Q: What does rev-vdW-DF2 give for S<sub>4</sub>Se<sub>4</sub>Sn<sub>3</sub>Ti [P-3m1] (remark: doubtful: the gap is so narrow that the bands may be inverted)?
A: The directional harmonic mean hole mass ⟨1/m<sub>h</sub>*⟩⁻¹ is 0.546 m_0.

Task: estimate the GFN1-xTB (tight binding) result for C<sub>6</sub>GeSi<sub>6</sub>Sn [R3m].
Answer: calculated energy gap 0.00 eV